Within r²SCAN+rVV10, Ni4Cu5 (space group P-3m1) is found to have an average volume per atom of 11 Å³/atom.
Within r²SCAN+rVV10, Ge<sub>2</sub>P<sub>2</sub>S<sub>6</sub> (space group R-3, #148) is found to have an average volume per atom of 22 Å³/atom.